formula & space group & case & functional & remark & energy of formation [eV per atom] \\
\hline
tetragonal Au$_{4}$Al$_{5}$Ga$_{3}$ & P$\bar{4}$2m, tetragonal & P$\bar{4}$2m chemical order, 58% hetero-pairs & SCAN & doubtful: it includes the strain energy of another functional's geometry & -0.58 \\
ZrVC2 & C2/m & - & DFT-r2SCAN & - & -0.67 \\
trigonal HfSi$_{5}$C$_{6}$ & P3m1, trigonal & - & PBE+rVV10L & doubtful: it includes the strain energy of another functional's geometry & -0.16 \\
rhombohedral LiSbO$_{2}$ & R$\bar{3}$m, rhombohedral & - & DFT-PBE & - & -1.27 \\
LiPbTiH6 & P4/nmm & - & vdW-DF-cx & doubtful: it includes the strain energy of another functional's geometry & 0.15 \\
rhombohedral In$_{3}$GaSb$_{4}$ & R3m, rhombohedral & - & MACE-MPA-0 (machine-learned potential) & - & -0.12 \\
orthorhombic In$_{3}$Mn$_{2}$CoO$_{9}$ & Cmc2$_{1}$, orthorhombic & - & PBE+U & - & -1.86 \\
hexagonal PbBeS$_{2}$ & P$\bar{6}$m2, hexagonal & - & rev-vdW-DF2 & - & -0.60 \\
rhombohedral ZrHfO$_{4}$ & R$\bar{3}$m, rhombohedral & - & DFT-r2SCAN & doubtful: it includes the strain energy of another functional's geometry & -3.80 \\
rhombohedral TiWN$_{2}$ & R$\bar{3}$m, rhombohedral & - & DFT-r2SCAN & - & -0.94 \\
rhombohedral Al$_{2}$PAs & R$\bar{3}$m, rhombohedral & - & DFT-PBEsol & - & -0.30 \\
monoclinic B$_{3}$Al$_{3}$N$_{4}$P$_{2}$ & Cm, monoclinic & - & DFT-PBEsol & - & -0.71 \\
1T'-TaTe$_{2}$ & C2/m, monoclinic & - & DFT (LDA) & doubtful: it includes the strain energy of another functional's geometry & -0.39 \\
orthorhombic W$_{2}$MoReS$_{8}$ & Pmm2, orthorhombic & - & DFT (LDA) & doubtful: it includes the strain energy of another functional's geometry & -0.91 \\
tetragonal MgCuNCl & I$\bar{4}$m2, tetragonal & - & DFT-PBE & - & -0.17 \\
orthorhombic MnAg$_{3}$ & Pmm2, orthorhombic & - & DFT-PBE & - & 0.17 \\
orthorhombic LiAuTe & Fddd, orthorhombic & - & PET-OMAD-S (machine-learned potential) & - & -0.41 \\
orthorhombic Al$_{8}$As$_{7}$Bi & Pmm2, orthorhombic & - & PET-OMat-S (machine-learned potential) & - & -0.38 \\
3R-MoSSe & - & - & revTPSS & doubtful: it includes the strain energy of another functional's geometry & -0.79 \\
monoclinic TaWC & C2/m, monoclinic & - & MACE-MPA-0 (machine-learned potential) & - & -0.35 \\
hexagonal MoReS$_{4}$ & P$\bar{6}$m2, hexagonal & - & DFT-PBE & doubtful: it includes the strain energy of another functional's geometry & -0.55 \\
tetragonal CaPd$_{2}$Ge$_{2}$ & I4/mmm, tetragonal & - & DFT-r2SCAN & doubtful: it includes the strain energy of another functional's geometry & -0.73 \\
rhombohedral BiSbSe$_{3}$ & R3m, rhombohedral & - & PET-OMAD-S (machine-learned potential) & - & 0.01 \\
CaSrF4 & R-3m & - & DFT-PBEsol & - & -3.95 \\
orthorhombic Pb$_{3}$Si$_{5}$ & Amm2, orthorhombic & - & DFT (LDA) & - & 0.30 \\
orthorhombic DyCrO$_{3}$ & - & - & PBE+U & - & -3.23 \\
cubic LaScIr$_{4}$ & F$\bar{4}$3m, cubic & - & PET-OMat-S (machine-learned potential) & - & -0.68 \\
Ruddlesden–Popper Sr$_{3}$V$_{2}$O$_{7}$ & I4/mmm, tetragonal & - & DFT-PBEsol & - & -2.90 \\
orthorhombic GaAlN$_{2}$ & Pmn2$_{1}$, orthorhombic & - & SevenNet-l3i5 (machine-learned potential) & - & -0.98 \\
tetragonal CaFe$_{2}$P$_{2}$ & I4/mmm, tetragonal & - & DFT-PBE & - & -0.84 \\
rhombohedral Li$_{2}$Br$_{3}$ & R$\bar{3}$c, rhombohedral & - & DFT-r2SCAN & doubtful: it includes the strain energy of another functional's geometry & -1.30 \\
monoclinic TiNiGeSi & Pm, monoclinic & - & DFT (LDA) & doubtful: it includes the strain energy of another functional's geometry & -0.45 \\